DFT results

Within r2SCAN+SOC, NaTiPoTe (R-3m) is found to have a mean density of states in a window of roughly ±0.2 eV centred on E$_{F}$ of 0.492 states/eV per atom, a highest spin magnetic moment among all atomic sites of 0.977 μB and a maximum absolute local orbital moment of 0.041 μB.
Rb2BaPtO4 (I-4m2) was studied in AM05, where its mean density of states in a window of roughly ±0.2 eV centred on E$_{F}$ equals 1.374 states/eV per atom.
Zr3TiN4 (Pmm2) was studied in LDA (VWN), where its mean density of states in a window of roughly ±0.2 eV centred on E$_{F}$ equals 0.292 states/eV per atom.
L10 VPt (under uniaxial strain of +2% in the [001] direction) was studied in r2SCAN-L, where its mean density of states in a window of roughly ±0.2 eV centred on E$_{F}$ equals 0.728 states/eV per atom, its mean carrier speed at the Fermi energy equals 4.452 10⁵ m/s, its E$_{strain}$ equals 5.941 meV atom⁻¹ and its uniaxial normal stress (compression negative) equals 6.824 GPa.
Hf$_{2}$ZrTaN$_{4}$ (P3m1) was studied in HSE12, where its mean density of states in a window of roughly ±0.2 eV centred on E$_{F}$ equals 0.275 states/eV per atom.
NbMo$_{4}$Pt$_{2}$Cu (P-4m2) was studied in DFT-r2SCAN, where its mean density of states in a window of roughly ±0.2 eV centred on E$_{F}$ equals 0.721 states/eV per atom.
Within MS-PBEl, Heusler ZrNi$_{2}$Ga (Fm-3m) is found to have a mean density of states in a window of roughly ±0.2 eV centred on E$_{F}$ of 0.772 states/eV per atom and a mean carrier speed at the Fermi energy of 3.365 10⁵ m/s.
FeCoNi2 (P4/mmm) (+2% biaxial strain in the (001) plane, other dimensions held) was studied in DFT-PBEsol, where its mean density of states in a window of roughly ±0.2 eV centred on E$_{F}$ equals 0.807 states/eV per atom, its mean carrier speed at the Fermi energy equals 3.175 10⁵ m/s, its spin polarization near the Fermi level equals -60.40 %, its highest spin magnetic moment among all atomic sites equals 2.784 μB, its E$_{strain}$ equals 12.80 meV atom⁻¹ and its average in-plane stress (tensile positive) equals 8.877 GPa.
In$_{2}$BAlAs$_{4}$ (R3m) was studied in rev-vdW-DF2, where its mean density of states in a window of roughly ±0.2 eV centred on E$_{F}$ equals 0.045 states/eV per atom.
TiN (P-6m2) was studied in LAK, where its mean density of states in a window of roughly ±0.2 eV centred on E$_{F}$ equals 0.250 states/eV per atom, its mean carrier speed at the Fermi energy equals 3.321 10⁵ m/s, its spin polarization near the Fermi level equals 5.52 % and its highest spin magnetic moment among all atomic sites equals 0.725 μB.
FeP$_{2}$ (I4/mcm) was studied in DFT-HSE06, where its mean density of states in a window of roughly ±0.2 eV centred on E$_{F}$ equals 0.346 states/eV per atom.
Ca$_{2}$La$_{4}$Sn$_{2}$AsN (I4/mmm) was studied in optB86b-vdW, where its mean density of states in a window of roughly ±0.2 eV centred on E$_{F}$ equals 0.638 states/eV per atom.
NbTiN$_{2}$ (Pmc2$_{1}$) (at the lattice parameters of NbMoN$_{2}$) was studied in AM05, where its mean density of states in a window of roughly ±0.2 eV centred on E$_{F}$ equals 0.618 states/eV per atom.
Within TM, CaSi$_{2}$ (P6/mmm) (at the lattice parameters of BaSi$_{2}$) is found to have a mean density of states in a window of roughly ±0.2 eV centred on E$_{F}$ of 0.517 states/eV per atom.
Ti2Sn (P63/mmc) was studied in DFT-PBEsol, where its mean density of states in a window of roughly ±0.2 eV centred on E$_{F}$ equals 0.608 states/eV per atom, its G$_{Hill}$ equals 64.84 GPa, its polycrystalline Young's modulus (Hill) equals 165.9 GPa, its stiffness matrix element C11 equals 225.8 GPa, its stiffness matrix element C12 equals 111.3 GPa and its stiffness matrix element C13 equals 46.64 GPa.
Within DFT (LDA), In$_{2}$SnS (R-3m) is found to have a mean density of states in a window of roughly ±0.2 eV centred on E$_{F}$ of 0.430 states/eV per atom and a mean carrier speed at the Fermi energy of 8.902 10⁵ m/s.